First-principles data

Crystal	System	Functional	Remark	Segregation energy at the most stable site, relative to a substitutional site in bulk Al3Sc (negative = favorable segregation) [eV]
substitutional P (for Al) at the Al3Sc/wurtzite-AlN (111)/(000-1) coincidence interface, AlN N-terminated	interfacial solute density of one atom per 1.16 nm², 4:13 surface cells in coincidence at 13.9°, AlN side strained by 3.2% and 3.2%	RPBE	not checked against measurements; an idealized interface, with no sites tried inside the AlN	-0.90